First-principles data

Task: estimate the r²SCAN result for a hydroxyl's O at interstitial H (charge +1) in amorphous oxide with a metal composition of In:Ga:Zn = 2:3:1 (remark: such values missed their lab check; a learned potential made the glass; some sites aren't minima in HSE06; some sites include a lasting rearrangement of the glass).
Answer: site-averaged ¹⁷O quadrupolar coupling magnitude abs(C_Q) over 6 sites bonded to 3 In 5.14 MHz, mean absolute ¹⁷O NQCC (C_Q) for the 9 sites with a first coordination shell of 1 In and 1 Ga 6.37 MHz, mean absolute ¹⁷O NQCC (C_Q) for the 3 sites with a first coordination shell of 1 In and 2 Ga 4.72 MHz and site-averaged ¹⁷O quadrupolar coupling magnitude abs(C_Q) over 4 sites bonded to 1 In, 1 Ga and 1 Zn 5.31 MHz

Q: What does LAK on r²SCAN geometries give for the O atom (of those within 4 Å) whose 1s level changes most at an O vacancy (charge 0) in amorphous oxide with a metal composition of In:Ga:Zn = 1:1:2 (remark: such values missed their lab check; a learned potential made the glass; some sites may ionize in a larger cell; some sites aren't minima in HSE06; some sites include a lasting rearrangement of the glass)?
A: The 32-site mean of the magnitude of C_Q = eQV_zz/h for O-17 is 2.98 MHz, the smallest absolute ¹⁷O quadrupole coupling constant C_Q among 32 sites is 0.88 MHz, the max abs(C_Q) of ¹⁷O over 32 sites is 5.21 MHz, the 1σ spread in the magnitude of C_Q(¹⁷O) across 32 sites is 1.19 MHz, the mean absolute ¹⁷O NQCC (C_Q) for the 4 sites with a first coordination shell of 2 Ga and 1 Zn is 4.65 MHz and the mean absolute ¹⁷O NQCC (C_Q) for the 3 sites with a first coordination shell of 1 Ga and 3 Zn is 2.22 MHz.

Q: What does r²SCAN give for the O atom (of those within 4 Å) whose 1s level changes most at an O vacancy holding two H (charge 0) in amorphous In-Ga-Zn oxide (In:Ga:Zn = 1:4:1) (remark: such values missed their lab check; a learned potential made the glass; some sites include a lasting rearrangement of the glass)?
A: The 8-site mean of the magnitude of C_Q = eQV_zz/h for O-17 is 3.43 MHz, the smallest absolute ¹⁷O quadrupole coupling constant C_Q among 8 sites is 1.15 MHz, the max abs(C_Q) of ¹⁷O over 8 sites is 6.31 MHz and the 1σ spread in the magnitude of C_Q(¹⁷O) across 8 sites is 1.60 MHz.

Task: estimate the HSE06 on r²SCAN geometries result for the O atom (of those within 4 Å) whose 1s level changes most at an O vacancy (charge 0) in amorphous Ga-Zn oxide (Ga:Zn = 1:1) (remark: such values missed their lab check; a learned potential made the glass; some sites include a lasting rearrangement of the glass).
Answer: 32-site mean of the magnitude of C_Q = eQV_zz/h for O-17 4.37 MHz, smallest absolute ¹⁷O quadrupole coupling constant C_Q among 32 sites 1.39 MHz, max abs(C_Q) of ¹⁷O over 32 sites 6.54 MHz, 1σ spread in the magnitude of C_Q(¹⁷O) across 32 sites 1.50 MHz, mean absolute ¹⁷O NQCC (C_Q) for the 10 sites with a first coordination shell of 2 Ga and 1 Zn 5.24 MHz and mean absolute ¹⁷O NQCC (C_Q) for the 6 sites with a first coordination shell of 2 Ga and 2 Zn 2.40 MHz

Task: estimate the HSE06 on r²SCAN geometries result for a hydroxyl's O at interstitial H (charge -1; with two electrons trapped on metals) in amorphous oxide with a metal composition of In:Ga:Zn = 3:2:1 (remark: such values missed their lab check; a learned potential made the glass; most sites may ionize in a larger cell; some sites aren't minima in HSE06; some sites include a lasting rearrangement of the glass; most sites are probably less stable than at charge +1).
Answer: site-averaged ¹⁷O quadrupolar coupling magnitude abs(C_Q) over 3 sites bonded to 3 In 5.36 MHz, mean absolute ¹⁷O NQCC (C_Q) for the 6 sites with a first coordination shell of 1 In and 1 Ga 6.22 MHz and site-averaged ¹⁷O quadrupolar coupling magnitude abs(C_Q) over 3 sites bonded to 1 In, 1 Ga and 1 Zn 5.54 MHz

Q: What does HSE06 on r²SCAN geometries give for the O atom (of those within 4 Å) whose 1s level changes most at an O vacancy (charge +2) in amorphous oxide with a metal composition of In:Ga:Zn = 1:1:4 (remark: such values missed their lab check; a learned potential made the glass; some sites include a lasting rearrangement of the glass)?
A: The site-averaged ¹⁷O quadrupolar coupling magnitude abs(C_Q) over 4 sites bonded to 4 Zn is 1.71 MHz.

Task: estimate the HSE06 on r²SCAN geometries result for the O atom (of those within 4 Å) whose 1s level changes most at interstitial H (charge -1) in amorphous In-Ga-Zn oxide (In:Ga:Zn = 5:1:3) (remark: such values missed their lab check; a learned potential made the glass; some sites include a lasting rearrangement of the glass; most sites probably have a lower form).
Answer: mean absolute ¹⁷O NQCC (C_Q) for the 3 sites with a first coordination shell of 3 In and 1 Zn 2.30 MHz and site-averaged ¹⁷O quadrupolar coupling magnitude abs(C_Q) over 3 sites bonded to 1 In, 1 Ga and 2 Zn 2.39 MHz

Task: estimate the LAK on r²SCAN geometries result for the O atom (of those within 4 Å) whose 1s level changes most at an O vacancy holding one H (charge +1) in amorphous In-Zn mixed oxide with a molar In-to-Zn ratio of 5:1 (remark: such values missed their lab check; a learned potential made the glass; some sites include a lasting rearrangement of the glass).
Answer: 21-site mean of the magnitude of C_Q = eQV_zz/h for O-17 2.70 MHz, smallest absolute ¹⁷O quadrupole coupling constant C_Q among 21 sites 1.09 MHz, max abs(C_Q) of ¹⁷O over 21 sites 5.19 MHz, 1σ spread in the magnitude of C_Q(¹⁷O) across 21 sites 1.28 MHz, mean absolute ¹⁷O NQCC (C_Q) for the 8 sites with a first coordination shell of 3 In and 1 Zn 2.96 MHz and site-averaged ¹⁷O quadrupolar coupling magnitude abs(C_Q) over 9 sites bonded to 4 In 1.85 MHz

Task: estimate the r²SCAN result for the O atom (of those within 4 Å) whose 1s level changes most at an O vacancy (charge 0) in amorphous oxide with a metal composition of In:Ga:Zn = 2:1:3 (remark: such values missed their lab check; a learned potential made the glass; some sites may ionize in a larger cell; some sites include a lasting rearrangement of the glass).
Answer: 27-site mean of the magnitude of C_Q = eQV_zz/h for O-17 3.09 MHz, smallest absolute ¹⁷O quadrupole coupling constant C_Q among 27 sites 1.64 MHz, max abs(C_Q) of ¹⁷O over 27 sites 5.69 MHz, 1σ spread in the magnitude of C_Q(¹⁷O) across 27 sites 1.23 MHz, mean absolute ¹⁷O NQCC (C_Q) for the 3 sites with a first coordination shell of 2 In and 1 Ga 3.89 MHz and mean absolute ¹⁷O NQCC (C_Q) for the 4 sites with a first coordination shell of 2 In and 2 Zn 2.64 MHz

Q: What does r²SCAN give for a hydroxyl's O at interstitial H (charge +1) in amorphous oxide with a metal composition of In:Ga:Zn = 2:1:2 (remark: such values missed their lab check; a learned potential made the glass; some sites aren't minima in HSE06; some sites include a lasting rearrangement of the glass)?
A: The mean absolute ¹⁷O NQCC (C_Q) for the 6 sites with a first coordination shell of 2 In and 1 Zn is 4.51 MHz, the mean absolute ¹⁷O NQCC (C_Q) for the 4 sites with a first coordination shell of 1 In and 1 Zn is 5.54 MHz and the mean absolute ¹⁷O NQCC (C_Q) for the 4 sites with a first coordination shell of 1 In and 2 Zn is 5.70 MHz.

Q: What does HSE06 on r²SCAN geometries give for the O atom (of those within 4 Å) whose 1s level changes most at an O vacancy (charge 0) in amorphous Ga-Zn mixed oxide with a molar Ga-to-Zn ratio of 1:2 (remark: such values missed their lab check; a learned potential made the glass; some sites include a lasting rearrangement of the glass)?
A: The 28-site mean of the magnitude of C_Q = eQV_zz/h for O-17 is 3.72 MHz, the smallest absolute ¹⁷O quadrupole coupling constant C_Q among 28 sites is 1.34 MHz, the max abs(C_Q) of ¹⁷O over 28 sites is 6.13 MHz, the 1σ spread in the magnitude of C_Q(¹⁷O) across 28 sites is 1.28 MHz, the mean absolute ¹⁷O NQCC (C_Q) for the 6 sites with a first coordination shell of 2 Ga and 1 Zn is 4.88 MHz and the mean absolute ¹⁷O NQCC (C_Q) for the 5 sites with a first coordination shell of 1 Ga and 2 Zn is 4.58 MHz.

Q: What does r²SCAN give for the O atom (of those within 4 Å) whose 1s level changes most at an O vacancy (charge 0) in amorphous In-Ga mixed oxide with a molar In-to-Ga ratio of 1:5 (remark: such values missed their lab check; a learned potential made the glass; some sites include a lasting rearrangement of the glass)?
A: The mean absolute ¹⁷O NQCC (C_Q) for the 11 sites with a first coordination shell of 1 In and 2 Ga is 4.88 MHz.

Task: estimate the HSE06 on r²SCAN geometries result for the O atom (of those within 4 Å) whose 1s level changes most at interstitial H (charge -1) in amorphous Ga-Zn oxide (Ga:Zn = 2:1) (remark: such values missed their lab check; a learned potential made the glass; some sites include a lasting rearrangement of the glass; most sites probably have a lower form).
Answer: site-averaged ¹⁷O quadrupolar coupling magnitude abs(C_Q) over 7 sites bonded to 3 Ga 5.47 MHz and mean absolute ¹⁷O NQCC (C_Q) for the 4 sites with a first coordination shell of 1 Ga and 2 Zn 4.72 MHz

Q: What does LAK on r²SCAN geometries give for a hydroxyl's O at interstitial H (charge +1) in amorphous In-Zn mixed oxide with a molar In-to-Zn ratio of 1:3 (remark: such values missed their lab check; a learned potential made the glass; some sites include a lasting rearrangement of the glass)?
A: The 31-site mean of the magnitude of C_Q = eQV_zz/h for O-17 is 5.00 MHz, the smallest absolute ¹⁷O quadrupole coupling constant C_Q among 31 sites is 2.37 MHz, the max abs(C_Q) of ¹⁷O over 31 sites is 7.00 MHz, the 1σ spread in the magnitude of C_Q(¹⁷O) across 31 sites is 1.16 MHz, the mean absolute ¹⁷O NQCC (C_Q) for the 6 sites with a first coordination shell of 2 In and 1 Zn is 4.41 MHz and the mean absolute ¹⁷O NQCC (C_Q) for the 4 sites with a first coordination shell of 1 In and 1 Zn is 4.94 MHz.

Q: What does r²SCAN give for the O atom (of those within 4 Å) whose 1s level changes most at an O vacancy (charge +2) in amorphous oxide with a metal composition of In:Ga:Zn = 1:2:1 (remark: such values missed their lab check; a learned potential made the glass; some sites aren't minima in HSE06; some sites include a lasting rearrangement of the glass)?
A: The 34-site mean of the magnitude of C_Q = eQV_zz/h for O-17 is 4.23 MHz, the smallest absolute ¹⁷O quadrupole coupling constant C_Q among 34 sites is 1.32 MHz, the max abs(C_Q) of ¹⁷O over 34 sites is 6.62 MHz, the 1σ spread in the magnitude of C_Q(¹⁷O) across 34 sites is 1.49 MHz, the mean absolute ¹⁷O NQCC (C_Q) for the 6 sites with a first coordination shell of 2 Ga and 1 Zn is 5.32 MHz and the mean absolute ¹⁷O NQCC (C_Q) for the 3 sites with a first coordination shell of 2 Ga and 2 Zn is 3.80 MHz.

Q: What does HSE06 on r²SCAN geometries give for the O atom (of those within 4 Å) whose 1s level changes most at an O vacancy (charge +2) in amorphous oxide with a metal composition of In:Ga:Zn = 4:1:1 (remark: such values missed their lab check; a learned potential made the glass; some sites include a lasting rearrangement of the glass)?
A: The 31-site mean of the magnitude of C_Q = eQV_zz/h for O-17 is 3.86 MHz, the smallest absolute ¹⁷O quadrupole coupling constant C_Q among 31 sites is 1.06 MHz, the max abs(C_Q) of ¹⁷O over 31 sites is 6.64 MHz, the 1σ spread in the magnitude of C_Q(¹⁷O) across 31 sites is 1.59 MHz, the mean absolute ¹⁷O NQCC (C_Q) for the 5 sites with a first coordination shell of 2 In and 1 Ga is 5.41 MHz and the site-averaged ¹⁷O quadrupolar coupling magnitude abs(C_Q) over 4 sites bonded to 2 In, 1 Ga and 1 Zn is 2.99 MHz.